At the DFT-PBEsol level, Co3Ir intermetallic [Immm, #71] shows a net moment of 1.42 μB/atom. According to DFT-r2SCAN, Mg3HgZn4S8 [P3m1] has a hole mass (harmonic mean over directions) of 0.613 m_e. At the HSE12s level, Hf3Pd2Al3 [P-62m] (-2% uniaxial strain along [1-100]) shows a calculated band gap of 0.00 eV. According to PET-OMat-S (machine-learned potential), Pb5ZnSe5Te [P3, #143] has an elastic constant C11 of 42.18 GPa, an elastic constant C12 of 46.36 GPa, an elastic constant C13 of 17.91 GPa, an elastic constant C33 of 39.11 GPa and an elastic constant C44 of 10.75 GPa. At the DFT-PBEsol level, LaInS2 (lanthanum indium sulfide) [R-3m, #166] (under an applied pressure of 0.5 GPa) shows a calculated band gap of 1.18 eV. According to rev-vdW-DF2, LaZn2GaAl intermetallic [Imm2, #44] (under biaxial strain of -0.5% in the (001) plane) has a density of states within about 0.2 eV of the Fermi level of 0.293 states/eV per atom. According to DFT-HSE06, Pb4SSeTe2 [Pmm2, #25] has an energy relative to the Pmmm order of -32.58 meV/atom. At the HISS level, niobium(IV) carbide [P6_3/mmc, #194] shows a calculated band gap of 0.00 eV. In experiments on NbC (phase not stated), the band gap is 0 eV (a metal, no gap). At the HISS level, BaCa2Zn11 intermetallic [Immm, #71] shows a density of states within about 0.4 eV of the Fermi level of 0.267 states/eV per atom. According to DFT-r2SCAN, TaFePt2 [I4/mmm] (spins parallel) has a net moment of 0.64 μB/atom. At the PET-OMAD-S (machine-learned potential) level, Cd2GeSe4 [Aem2, #39] shows an energy of formation of -0.38 eV/atom. According to DFT-PBEsol, Sc4SnSiS2 [I-4m2, #119] has a volume of 19.7 Å³/atom. According to PBEsol+SOC, LaCsSe2 [R-3m] has a hole mass (harmonic mean over directions) of 0.589 m_e. According to DFT-r2SCAN, silver aluminium telluride [Amm2, #38] has a reflectance at 589 nm of 27.97 %, a refractive index at 589 nm of 3.189, an extinction coefficient at 589 nm of 0.400, a refractive index at 193 nm of 1.477 and an extinction coefficient at 193 nm of 2.063. At the SCAN level, RbScGaF7 (rubidium scandium gallium fluoride) [Imma, #74] (remark: doubtful: it includes the strain energy of another functional's geometry) shows an energy relative to the Amm2 order of -10.61 meV/atom. According to EAM (force field), AuCu2Ag [P4/mmm] has a bulk modulus of 126 GPa. At the DFT-HSE06 level, LaGaAsBi [C2221] (remark: doubtful: the k-mesh, or the interpolation on it, may be too coarse) shows a density of states within about 0.2 eV of the Fermi level of 0.018 states/eV per atom. At the mBEEF level, Ca2FePtO6 (calcium iron platinum oxide) [R-3, #148] (remark: doubtful: it includes the strain energy of another functional's geometry) shows an energy of formation of -1.94 eV/atom. At the DFT (LDA) level, Cu3AsSe4 [Pm, #6] shows a calculated band gap of 0.00 eV. Measurements on Cu3AsSe4 (I-42m) find a band gap of 0.88 eV (298 K). At the DFT-r2SCAN level, In4Ga2AlP7 (indium gallium aluminum phosphide) [R3m, #160] (+1% [1-100] uniaxial strain, lateral dimensions fixed) shows a mean distance to the nearest neighbour of 2.434 Å, a shortest distance from P to its first shell of neighbours of 2.357 Å and a longest distance from P to its first shell of neighbours of 2.566 Å. According to DFT-r2SCAN, Cs2SrSnGeS4 [Cm, #8] has a mean distance from the S site to its first shell of neighbours of 2.601 Å. According to MACE-MPA-0 (machine-learned potential), scheelite-type lutetium vanadate [I4_1/a, #88] (under biaxial strain of -1.2% in the (110) plane) has an energy relative to the unstrained cell of 1.826 meV/atom and a mean in-plane stress, positive in tension of -2.037 GPa. At the DFT-r2SCAN level, Pt4NiHg intermetallic [P4/mmm, #123] (remark: without LO-TO splitting) shows a top optical phonon of 238 cm-1. According to DFT-HSE06, Rb6GaBAs4 [C2, #5] has a calculated band gap of 1.71 eV.